Calculations on zinc-blende Si0.5Ge0.5 (at 2 GPa) with DFT-PBEsol yield a mean electron mass of 0.26 m_e.
With DFT-PBE, we obtain for AgLiCl2 (space group No. 123) a mean electron mass of 0.31 m_e.
With GFN1-xTB (tight binding), we obtain for zinc-blende BAs (+1.2% biaxial strain in the (111) plane) a mean electron mass of 0.36 m_e.
With PW91, we obtain for SnGaSrH (space group No. 156) a mean electron mass of 0.03 m_e.
With DFT-PBEsol, we obtain for Sn2Ni2TiZr (space group No. 115) a mean electron mass of 0.62 m_e.
With PBE+D3, we obtain for LiI (space group Fm-3m) (+0.75% biaxial strain in the (001) plane) (remark: doubtful) a mean electron mass of 0.29 m_e.
With DFT-r2SCAN, we obtain for cubic CdF2 (at 6 GPa) a mean electron mass of 0.40 m_e. As measured, CdF2 (Fm-3m) at ambient pressure has an electron mass of 0.4 m_e.
Calculations on InNaO2 (space group No. 166) (-0.75% uniaxial strain along [0001]) with PBE+D4 yield a mean electron mass of 0.27 m_e.
Calculations on O3-CoLiO2 (-1% biaxial strain in the (10-10) plane) with WC (remark: doubtful) yield a mean electron mass of 1.51 m_e.
With DFT-PBEsol, we obtain for HfSiC2 (space group No. 156) (+2% uniaxial strain along [1-100]) a mean electron mass of 0.33 m_e.
With WC, we obtain for CsO3Cl (space group No. 160) a mean electron mass of 1.40 m_e.
With DFT-PBEsol, we obtain for AlBN2 (space group No. 156) a mean electron mass of 0.49 m_e.